{"compound": "rhombohedral GdOBr", "space_group": "R-3m", "method": "r²SCAN+rVV10", "formation energy from the elements [eV per atom]": -3.17}